Crystal  Case  Functional  Remark  Result
NiAl (CsCl prototype), Σ5 (210)[001] symmetric tilt GB, Mn on Ni site  solute at the Ni site with the most free volume, 1 atom per 0.73 nm²  DFT-r2SCAN  not checked against measurements  segregation energy from a substitutional site in bulk NiAl (negative if bound) -0.15 eV
Si-for-Al substitution at the NiAl(110)‖w-AlN(000$\bar{1}$) (N-terminated) coincidence interface  one solute atom per 0.93 nm², with AlN strained 3.7% and -2.7% to fit a 8:11 surface-cell match at 12.4° rotation  RPBE  not checked against measurements; an idealized interface, with no sites tried inside the AlN  segregation energy from a substitutional site in bulk NiAl (negative if bound) (most stable site) -0.35 eV
substitutional Mo on the Al sublattice at the NiAl(110)/bcc Ta(110) coincidence interface  solute substituted into the most open Al site, one per 0.70 nm², 2:3 surface cells matched, rotation angle 0°, Ta strains 0.1% and 0.1%  DFT-r2SCAN  not checked against measurements; an idealized interface, with no sites tried inside the Ta  segregation energy from a substitutional site in bulk NiAl (negative if bound) -0.65 eV
Ti in place of Al at the NiAl(110)/2L graphene coincidence interface  solute on the most compressed Al site, 1.04 nm² per solute atom, 9:20 surface-cell match, 30° rotation, graphene strain 0.8% and -1.2%  r²SCAN+rVV10  not checked against measurements; an idealized interface, with no sites tried inside the graphene  segregation energy from a substitutional site in bulk NiAl (negative if bound) -0.18 eV
Cu substituting for Al at the NiAl(110)/Ta-terminated WC-type TaN(0001) coincidence interface  one solute atom per 1.51 nm², with TaN strained 1.5% and -0.6% to fit a 13:20 surface-cell match at 16.1° rotation  DFT-r2SCAN  not checked against measurements; an idealized interface, with no sites tried inside the TaN  segregation energy from a substitutional site in bulk NiAl (negative if bound) (most stable site) -0.54 eV